* Mn₂Pd₆B (P4/mmm), (201) face: r2SCAN meta-GGA surface formation energy 1.6 J/m^2
* half-Heusler CoMnTe, (210) face: r2SCAN meta-GGA surface formation energy 1.2 J/m^2
* Mg₂Fe₆Ni₆As₇ (P-6), (11-21) face: r2SCAN meta-GGA surface formation energy 1.0 J/m^2
* NaCuHfS₃ (Cmcm), (010) face: r2SCAN meta-GGA (remark: may be polar) surface formation energy 0.8 J/m^2
* beta-Bi₂O₃, (001) face: r2SCAN meta-GGA surface formation energy 0.4 J/m^2
* Ag2TeS3 (Cc), (13-1) surface: r2SCAN+rVV10 (remark: perhaps lowered by a distortion) surface formation energy 0.5 J/m^2
* HgCd₄S₅ (I-4), (120) face: r2SCAN+rVV10 surface formation energy 0.5 J/m^2
* Ca₅P₃ (Cmcm), (010) face: r2SCAN+rVV10 surface formation energy 0.6 J/m^2
* Cs₁₅Bi(PO₄)₄Se₄ (P1), (1-10) face: r2SCAN meta-GGA surface formation energy 0.2 J/m^2
* RbAu (Fm-3m), (210) face: r2SCAN meta-GGA surface formation energy 0.2 J/m^2
* V₆SiC₃ (P2₁/m), (10-2) face: r2SCAN meta-GGA surface formation energy 2.4 J/m^2
* AlTiMo₃N₆ (P6₃22), (0001) face: DFT (PBEsol) surface formation energy 1.9 J/m^2